Computed values

* InS in C2/m, sheet, 1 layer: PBE+D3(BJ) mean NN distance 2.538 Å, geometric thickness (center to center of the outermost atoms) 3.149 Å, cell length a 3.906 Å, unit-cell edge length b 10.99 Å